First-principles data

When IrO5Sb2 in #60 is calculated with r2SCAN+rVV10, the calculated density is 7.57 g cm⁻³, the energy relative to competing phases is 295 meV per atom, the E_coh is 4.50 eV per atom and the DOS(EF) is 0.36 per eV per atom.
When WSb2Se5 in P63/mmc is calculated with r2SCAN+rVV10, the calculated density is 7.02 g cm⁻³, the energy relative to competing phases is 225 meV per atom, the E_coh is 3.62 eV per atom and the DOS(EF) is 0.11 per eV per atom.
When C2In4Ni in #147 is calculated with r2SCAN meta-GGA, the calculated density is 6.58 g cm⁻³, the energy relative to competing phases is 43 meV per atom, the E_coh is 4.26 eV per atom and the DOS(EF) is 0.30 per eV per atom.
When YNiIr in Imma is calculated with r2SCAN meta-GGA, the calculated density is 11.46 g cm⁻³, the E_coh is 5.97 eV per atom and the DOS(EF) is 0.803 per eV per atom.
When Nb2SbTi3 in #2 is calculated with r2SCAN meta-GGA, the calculated density is 6.96 g cm⁻³, the energy relative to competing phases is 7 meV per atom, the E_coh is 5.20 eV per atom and the DOS(EF) is 0.99 per eV per atom.
When indium bismuthide (InBi) in #62 is calculated with r2SCAN+rVV10, the calculated density is 8.42 g cm⁻³, the E_coh is 2.59 eV per atom and the DOS(EF) is 0.114 per eV per atom.
We ran r2SCAN meta-GGA on Cr3Ge3HfTi2 in #62 and found that its calculated density is 7.60 g cm⁻³, its energy relative to competing phases is 26 meV per atom, its E_coh is 4.66 eV per atom and its DOS(EF) is 0.47 per eV per atom.
When rock-salt yttrium nitride is calculated with r2SCAN meta-GGA, the calculated density is 5.82 g cm⁻³, the energy relative to competing phases is -335 meV per atom and the E_coh is 6.42 eV per atom. Experiment gives it a density of 5.89 g/cm³ (X-ray density) and a cohesive energy of 1197 kJ/mol, or 6.203 eV per atom (heats of formation).